First-principles data

At the r²SCAN level, Na3MoO4(IO3) (#2) shows an I quadrupolar coupling magnitude of 932 MHz and a position of the highest-frequency peak in the iodine NQR spectrum of 279 MHz.
At the r²SCAN level, O3-sodium titanium disulfide (#166) shows a Ti quadrupolar coupling magnitude of 5.23 MHz, a position of the highest-frequency peak in the titanium NQR spectrum of 1.12 MHz, an EFG Vzz (S) of -0.45 ×10²¹ V/m², an electric field gradient asymmetry η at the sulfur nucleus of 0.00, a S quadrupolar coupling magnitude of 0.747 MHz and a position of the highest-frequency peak in the sulfur NQR spectrum of 0.374 MHz.
At the r²SCAN+U+rVV10 level, NiAl2Cl8 (nickel tetrachloroaluminate) (#15) shows an Al quadrupolar coupling magnitude of 6.20 MHz and a position of the highest-frequency peak in the aluminum NQR spectrum of 1.75 MHz.
According to r²SCAN, Ca2PtIn (P4/mmm) has an In quadrupolar coupling magnitude of 87.2 MHz and a position of the highest-frequency peak in the indium NQR spectrum of 14.5 MHz.